formula & space group & measured & method & remark & net spin moment [μB per atom] \\
\hline
PbFCl-type EuBrF & - & - & r²SCAN+rVV10 & the magnetic order is undecided & 2.33 \\
CeNi2Al & P63/mmc & - & DFT (r2SCAN) & - & 0.00 \\
MnRh$_2$ & Pnma & - & DFT (r2SCAN) & - & 0.00 \\
Fe$_2$O$_3$ & Cm & Fe2O3 (γ (maghemite)): saturation moment per atom 0.478 μB & PBE+U & - & 0.00 \\